{"formula": "KSc₂₁B₂₄Sb₆N₆", "sg": "P6̄2m", "xc": "DFT (PBEsol)", "atomic volume [Å3/atom]": 13.4}
{"formula": "BiICl₄", "sg": "C2/c", "case": "(010) surface plane", "xc": "r²SCAN+D4", "surface energy per unit area [J/m^2]": 0.05}
{"formula": "NaPtSc6I12", "sg": "R-3", "case": "(11-20) surface", "xc": "r²SCAN+rVV10", "E_ads of CO (this calculation's functional) [eV]": -0.76, "internal bond length r of CO(ads) [Å]": 1.127}
{"formula": "Ni₁₃Pt₁₁", "sg": "I4/mmm", "xc": "DFT (r2SCAN)", "maximum atomic magnetic moment μ_max [μ_B]": 1.01, "volume magnetization μ0M [T]": 0.59, "unsigned degree of spin polarisation at EF [%]": 61, "energy of the lowest non-ferromagnetic order relative to the ferromagnetic state [meV per magnetic atom]": 27}
{"formula": "K2NaBiO4", "sg": "P2/c", "xc": "r²SCAN+rVV10", "computed energy gap [eV]": 1.65}
{"formula": "V3Pt4", "sg": "Amm2", "xc": "DFT (r2SCAN)", "shear elastic modulus [GPa]": 103, "E [GPa]": 267}
{"formula": "Rb₂HfO₃", "sg": "Cmcm", "xc": "r²SCAN+rVV10", "total magnetic moment per atom [μB/atom]": 0.00}
{"formula": "Ba₂SiTe₂S₂", "sg": "P2₁/m", "xc": "r²SCAN+rVV10", "calculated density [g/cc]": 4.70, "formation energy ΔEcp relative to the most competing phases [meV per atom]": -33, "E_coh [eV atom⁻¹]": 4.55}